First-principles data

Calculations on a neutral Li antisite on the Ni site in Li₃SbNi₂O₆ in C2/m (36-atom cell, μ_i = μ_i(pure element)) with HSE06 hybrid DFT (remark: doubtful: it includes the strain energy of another functional's geometry) yield a formation energy of 0.30 eV. Calculations on a neutral vacant Mg site (site 1 of 3) in Mg₅Pt₆Al in Immm (24-atom cell, μ_i = μ_i(pure element)) with HSE06 hybrid DFT (remark: doubtful: it includes the strain energy of another functional's geometry) yield a formation energy of 2.32 eV. With r2SCAN meta-GGA, we obtain for a neutral Sr vacancy in BaSrSiO4 in P21/m (28-atom cell, from the pure elements) a formation energy of 9.21 eV. Calculations on a neutral vacant Cu site in Y₃Cu₂Ga₇ in C2/m (36-atom cell, μ_i = μ_i(pure element)) with PET-MAD-S 1.6 (machine-learned potential) yield a formation energy of 0.25 eV. With r2SCAN meta-GGA, we obtain for a neutral vacant Mo site (next to 3 S and 3 Se) in Mo₃ReS₄Se₄ in Imm2 (24-atom cell, μ_i = μ_i(pure element)) (remark: doubtful: it includes the strain energy of another functional's geometry) a formation energy of 5.45 eV. With DFT (PBEsol), we obtain for a neutral vacant Te site (site 1 of 4) in Ge₃STe₂ in P1 (48-atom cell, μ_i = μ_i(pure element)) a formation energy of 1.25 eV. With MACE-MPA-0 (machine-learned potential), we obtain for a neutral vacant Ir site in YIrAsO in P4/nmm (32-atom cell, μ_i = μ_i(pure element)) a formation energy of 0.72 eV. With HSE06 hybrid DFT, we obtain for the neutral Y self-interstitial in Y₂Zn₄GaAl₃ in P4̄m2 (30-atom cell, μ_i = μ_i(pure element)) (remark: doubtful: it includes the strain energy of another functional's geometry) a formation energy of 4.09 eV. With SevenNet-0 (machine-learned potential), we obtain for a neutral Hf antisite on the Zn site (site 1 of 4) in HfTi₃Zn₈ in P3m1 (36-atom cell, μ_i = μ_i(pure element)) a formation energy of 0.91 eV. With PET-OMAD-S (machine-learned potential), we obtain for a neutral Te antisite on the Ge site (next to 1 Se and 5 Te) in Sn₂Ge₄SeTe₅ in Pm (48-atom cell, μ_i = μ_i(pure element)) a formation energy of 0.84 eV. Calculations on a neutral Mo antisite on the W site in NbW₂Mo₅ in I4/mmm (32-atom cell, μ_i = μ_i(pure element)) with r2SCAN meta-GGA yield a formation energy of 0.03 eV. With r2SCAN meta-GGA, we obtain for the neutral Zn self-interstitial in Cd₃ZnS₄ in R3m (32-atom cell, μ_i = μ_i(pure element)) a formation energy of 2.81 eV.